{"compound": "Gd2NiPt", "space_group": "Fm-3m, no. 225", "method": "r2SCAN meta-GGA", "magnetic moment per atom [μB per atom]": 0.00}
{"compound": "FeO4P", "space_group": "Cmcm, no. 63", "method": "HSE06 hybrid DFT", "magnetic moment per atom [μB per atom]": 0.00}
{"compound": "Ba4KOSb3", "space_group": "I4/mcm, no. 140", "method": "r2SCAN+rVV10", "magnetic moment per atom [μB per atom]": 0.00}
{"compound": "AlMnO4Sc", "space_group": "R3m, no. 160", "method": "r2SCAN+U", "magnetic moment per atom [μB per atom]": 0.00}